DFT results

| formula | case | theory | remark | result |
|---|---|---|---|---|
| non-crystalline In–Ga–Zn oxide with [In]:[Ga]:[Zn] = 2:1:1 | In atom (with a share of the trapped electrons; neighbours O at 2.12, 2.12, 2.13 and 2.58 Å; nearest metal In at 2.73 Å; 4.97 Å from the defect) at interstitial H (charge -1; as a hydroxyl; nearest metals In at 2.7 Å, In at 2.8 Å, In at 2.9 Å, Ga at 2.9 Å and Ga at 2.9 Å) | HSE06 on r2SCAN geometries | such values missed their lab check, which had only other elements; a learned potential made the glass; metals trap two of the electrons, and in HSE06 such forms are almost never as stable as charge +1; includes a lasting rearrangement of the glass | quadrupole coupling C_Q of ¹¹⁵In -160 MHz; field-gradient asymmetry η 0.73 |
| non-crystalline In–Ga–Zn oxide with [In]:[Ga]:[Zn] = 2:1:2 | In atom (bonded to 6 O; 3.65 Å from the defect) at interstitial H (charge -1; as a hydroxyl; nearest metals In at 2.6 Å, In at 2.6 Å, Zn at 2.7 Å, Zn at 2.8 Å and Zn at 3.0 Å) | LAK on r2SCAN geometries | such values missed their lab check, which had only other elements; a learned potential made the glass; it may ionize in a larger cell; metals trap two of the electrons, and in HSE06 such forms are almost never as stable as charge +1; includes a lasting rearrangement of the glass; the sign means little, as η is near 1 | quadrupole coupling C_Q of ¹¹⁵In -179 MHz |
| amorphous InGaZnO4 of low density (5.24 g/cm³) | In atom (bonded to 5 O; to 4 O without the defect; 3.43 Å from the defect) at an O vacancy (charge +2; the missing O was bonded to 3 In and 1 Zn; nearest metals In at 2.4 Å, In at 2.6 Å, Zn at 2.8 Å, In at 3.2 Å and Zn at 3.3 Å) | LAK on r2SCAN geometries | such values missed their lab check, which had only other elements; a learned potential made the glass; includes a lasting rearrangement of the glass; the sign means little, as η is near 1 | quadrupole coupling C_Q of ¹¹⁵In 228 MHz |
| non-crystalline In-Zn oxide of metal composition In:Zn = 1:5 | In atom (bonded to 5 O; 2.32 Å from the defect) at an O vacancy (charge +2; the missing O was bonded to 3 In; nearest metals In at 2.1 Å, In at 2.3 Å, In at 2.9 Å, Zn at 2.9 Å and Zn at 3.1 Å) | LAK on r2SCAN geometries | such values missed their lab check, which had only other elements; a learned potential made the glass; includes a lasting rearrangement of the glass | quadrupole coupling C_Q of ¹¹⁵In -235 MHz |
| non-crystalline In–Ga–Zn oxide with [In]:[Ga]:[Zn] = 4:2:3 | In atom (bonded to 5 O; to 6 O without the defect; 2.20 Å from the defect) at an O vacancy (charge +2; the missing O was bonded to 1 In, 2 Ga and 1 Zn; nearest metals In at 2.2 Å, Ga at 2.2 Å, Ga at 2.4 Å, Zn at 3.1 Å and Ga at 3.2 Å) | LAK on r2SCAN geometries | such values missed their lab check, which had only other elements; a learned potential made the glass; the structure isn't a minimum in HSE06 | quadrupole coupling C_Q of ¹¹⁵In 232 MHz |
| non-crystalline In–Ga–Zn oxide with [In]:[Ga]:[Zn] = 2:1:3 | In atom (bonded to 5 O; 3.13 Å from the defect) at an O vacancy holding one H (charge +1; as H on metal; the missing O was bonded to 1 In and 2 Zn; nearest metals Zn at 2.0 Å, Zn at 2.2 Å, In at 2.5 Å, Zn at 3.0 Å and In at 3.1 Å) | LAK on r2SCAN geometries | such values missed their lab check, which had only other elements; a learned potential made the glass | quadrupole coupling C_Q of ¹¹⁵In -279 MHz |
| non-crystalline In–Ga–Zn oxide with [In]:[Ga]:[Zn] = 1:2:1 | In atom (bonded to 6 O at 2.14 to 2.41 Å), no defects, quench #2 | LAK on r2SCAN geometries | such values missed their lab check, which had only other elements; a learned potential made the glass | quadrupole coupling C_Q of ¹¹⁵In 210 MHz |
| non-crystalline In–Ga–Zn oxide with [In]:[Ga]:[Zn] = 4:1:1 | In atom (bonded to 6 O; 3.36 Å from the defect) at interstitial H (charge -1; as H on metal; nearest metals Zn at 1.8 Å, In at 1.8 Å, In at 2.8 Å, Ga at 2.9 Å and In at 3.0 Å) | r²SCAN | such values missed their lab check, which had only other elements; a learned potential made the glass; usually not the lowest form at this charge | quadrupole coupling C_Q of ¹¹⁵In 72 MHz; field-gradient asymmetry η 0.36 |
| amorphous In-Ga-Zn oxide (In:Ga:Zn = 5:1:6) | In atom (bonded to 6 O; 2.97 Å from the defect) at an O vacancy holding two H (charge +2; as one H on metal and a hydroxyl; the missing O was bonded to 3 In; nearest metals In at 2.0 Å, In at 2.3 Å, In at 2.6 Å, In at 2.9 Å and In at 3.3 Å) | HSE06 on r2SCAN geometries | such values missed their lab check, which had only other elements; a learned potential made the glass | quadrupole coupling C_Q of ¹¹⁵In 138 MHz |
| non-crystalline In-Ga oxide of metal composition In:Ga = 1:2 | In atom (with a share of the trapped electrons; neighbours O at 2.14, 2.18, 2.19, 2.22 and 2.38 Å; nearest metal Ga at 2.68 Å; 1.9 Å from the defect) at an O vacancy (charge 0; the missing O was bonded to 2 In and 2 Ga; nearest metals Ga at 1.5 Å, In at 1.9 Å, In at 2.3 Å, Ga at 2.5 Å and Ga at 3.4 Å) | LAK on r2SCAN geometries | such values missed their lab check, which had only other elements; a learned potential made the glass | quadrupole coupling C_Q of ¹¹⁵In -272 MHz; field-gradient asymmetry η 0.47 |
| amorphous In-Zn oxide (In:Zn = 2:1) | In atom (bonded to 5 O; 4.00 Å from the defect) at an O vacancy holding one H (charge +1; as H on metal; the missing O was bonded to 3 In and 1 Zn; nearest metals Zn at 2.2 Å, In at 2.2 Å, In at 2.3 Å, In at 2.3 Å and Zn at 3.4 Å) | HSE06 on r2SCAN geometries | such values missed their lab check, which had only other elements; a learned potential made the glass | quadrupole coupling C_Q of ¹¹⁵In -88 MHz |
| non-crystalline In-Ga oxide of metal composition In:Ga = 1:1 | In atom (bonded to 5 O; 3.75 Å from the defect) at an O vacancy holding one H (charge +1; as H on metal; the missing O was bonded to 4 In; nearest metals In at 2.2 Å, In at 2.3 Å, In at 2.4 Å, In at 2.5 Å and In at 3.7 Å) | LAK on r2SCAN geometries | such values missed their lab check, which had only other elements; a learned potential made the glass | quadrupole coupling C_Q of ¹¹⁵In -155 MHz |
| amorphous In-Ga oxide (In:Ga = 3:1) | In atom (bonded to 5 O; 2.47 Å from the defect) at an O vacancy (charge +2; the missing O was bonded to 3 In; nearest metals In at 2.3 Å, In at 2.4 Å, In at 2.5 Å, In at 2.8 Å and Ga at 3.7 Å) | r²SCAN | such values missed their lab check, which had only other elements; a learned potential made the glass | quadrupole coupling C_Q of ¹¹⁵In 193 MHz; field-gradient asymmetry η 0.22 |
| amorphous In-Ga-Zn oxide (In:Ga:Zn = 10:1:1) | In atom (bonded to 7 O at 2.17 to 2.44 Å), defect-free, quenched sample 3 | r2SCAN with semicore states | such values missed their lab check, which had only other elements; a learned potential made the glass | quadrupole coupling C_Q of ¹¹⁵In -135 MHz |
| non-crystalline In–Ga–Zn oxide with [In]:[Ga]:[Zn] = 3:1:2 | In atom (bonded to 6 O at 2.08 to 2.36 Å), no defects, quench #6 | r2SCAN with semicore states | such values missed their lab check, which had only other elements; a learned potential made the glass | quadrupole coupling C_Q of ¹¹⁵In 233 MHz |
| amorphous In2O3 | In atom (bonded to 6 O at 2.05 to 2.31 Å), defect-free, quenched sample 4 | r²SCAN | such values missed their lab check, which had only other elements; a learned potential made the glass | quadrupole coupling C_Q of ¹¹⁵In -173 MHz; field-gradient asymmetry η 0.87 |
| amorphous In-Ga oxide (In:Ga = 1:5) | In atom (with a share of the trapped electrons; neighbours O at 2.11, 2.17, 2.28, 2.28 and 2.46 Å; nearest metal Ga at 2.81 Å; 2.15 Å from the defect) at an O vacancy (charge 0; the missing O was bonded to 1 In and 3 Ga; nearest metals Ga at 1.3 Å, In at 2.2 Å, Ga at 2.4 Å, Ga at 3.0 Å and In at 3.5 Å) | r²SCAN | such values missed their lab check, which had only other elements; a learned potential made the glass | quadrupole coupling C_Q of ¹¹⁵In 251 MHz; field-gradient asymmetry η 0.47 |
| non-crystalline In-Zn oxide of metal composition In:Zn = 1:1 | In atom (bonded to 5 O; 2.60 Å from the defect) at an O vacancy holding two H (charge +2; as one H on metal and a hydroxyl; the missing O was bonded to 3 In and 1 Zn; nearest metals Zn at 1.9 Å, In at 2.2 Å, In at 2.2 Å, In at 2.7 Å and Zn at 3.3 Å) | HSE06 on r2SCAN geometries | such values missed their lab check, which had only other elements; a learned potential made the glass; the structure isn't a minimum in HSE06 | quadrupole coupling C_Q of ¹¹⁵In -160 MHz |
| non-crystalline In–Ga–Zn oxide with [In]:[Ga]:[Zn] = 1:1:2 | In atom (bonded to 4 O and 1 H; to 4 O without the defect; 1.93 Å from the defect) at interstitial H (charge -1; as H on metal; nearest metals Zn at 1.8 Å, In at 1.9 Å, Zn at 2.9 Å, Ga at 3.0 Å and Zn at 3.2 Å) | LAK on r2SCAN geometries | such values missed their lab check, which had only other elements; a learned potential made the glass; usually not the lowest form at this charge | quadrupole coupling C_Q of ¹¹⁵In 138 MHz |
| non-crystalline In-Zn oxide of metal composition In:Zn = 1:3 | In atom (bonded to 6 O at 2.10 to 2.57 Å), no defects, quench #1 | r2SCAN with semicore states | such values missed their lab check, which had only other elements; a learned potential made the glass | quadrupole coupling C_Q of ¹¹⁵In 275 MHz |
| non-crystalline In-Zn oxide of metal composition In:Zn = 1:2 | In atom (bonded to 5 O; 3.16 Å from the defect) at an O vacancy holding one H (charge +1; as H on metal; the missing O was bonded to 1 In and 2 Zn; nearest metals Zn at 1.9 Å, In at 2.0 Å, Zn at 2.0 Å, In at 3.2 Å and Zn at 3.3 Å) | HSE06 on r2SCAN geometries | such values missed their lab check, which had only other elements; a learned potential made the glass | quadrupole coupling C_Q of ¹¹⁵In 323 MHz |
| amorphous In-Ga-Zn oxide (In:Ga:Zn = 2:2:1) | In atom (bonded to 6 O; 3.65 Å from the defect) at interstitial H (charge -1; as a hydroxyl; nearest metals In at 2.6 Å, In at 2.6 Å, In at 2.7 Å, Ga at 2.8 Å and In at 2.8 Å) | r²SCAN | such values missed their lab check, which had only other elements; a learned potential made the glass; it may ionize in a larger cell; metals trap two of the electrons, and in HSE06 such forms are almost never as stable as charge +1 | quadrupole coupling C_Q of ¹¹⁵In 207 MHz; field-gradient asymmetry η 0.77 |
| non-crystalline In–Ga–Zn oxide with [In]:[Ga]:[Zn] = 1:3:6 | In atom (bonded to 5 O and 1 H; to 6 O without the defect; 1.92 Å from the defect) at an O vacancy holding one H (charge -1; as H on metal; the missing O was bonded to 1 In, 2 Ga and 1 Zn; nearest metals Ga at 1.7 Å, Ga at 1.7 Å, Zn at 1.9 Å, In at 2.6 Å and Ga at 3.2 Å) | HSE06 on r2SCAN geometries | such values missed their lab check, which had only other elements; a learned potential made the glass; metals trap two of the electrons, and in HSE06 such forms are almost never as stable as charge +1 | quadrupole coupling C_Q of ¹¹⁵In -251 MHz |